Computed values

compound, space group, case, theory, result
MgTiAuAg, F4̄3m, "(110)-oriented surface, slab thickness = 4.6 Å", DFT-PBEsol, surface energy σ 1.26 J/m^2
Mg₅ZnO₆, P3̄m1, "Hg_Zn center, 1 in every 4 substituted", vdW-DF3-opt2, calculated largest spacing between adjacent energy levels near the Fermi level 2.320 eV; calculated HOMO-LUMO gap 2.320 eV